{"compound": "trigonal S10Sn4V", "space_group": "P-3m1, No. 164", "method": "rev-vdW-DF2", "density of electronic states g(E) within roughly 0.4 eV on either side of the Fermi level [states/eV per atom]": 0.213, "spin polarization near the Fermi level [%]": 77.97, "maximum local spin moment [μB]": 1.238}
{"compound": "rhombohedral CsCuF6", "space_group": "R-3, No. 148", "method": "PET-MAD-S 1.6 (machine-learned potential)", "ΔH_f [eV atom⁻¹]": -1.66}